DFT results

Task: estimate the PBEsol on HSE06 geometries result for interstitial H complexed with a Li-on-Ga substitution in beta-Ga2O3 (charge 0, spin 1/2, on the Ga site with 4 O at a mean 1.84 Å, about C1 symmetry, nucleus: Ga with 4 O at 1.82 to 1.89 Å, 1.89 Å from the atom with the most spin) (remark: the sign means little, as η is near 1).
Answer: quadrupole coupling eQVzz/h of ⁶⁹Ga -19.3 MHz

Task: estimate the DD-PBE0 on HSE06 geometries result for Sr on Ga's site in wurtzite GaN in P63mc (charge 0, spin 1/2, about Cs symmetry, nucleus: Ga with 4 N at 1.93 to 1.95 Å, 4.61 Å from the atom with the most spin, mean of 2 alike).
Answer: quadrupole coupling eQVzz/h of ⁶⁹Ga -5.02 MHz and net spin on the atom (in its Voronoi cell) 0.004 electrons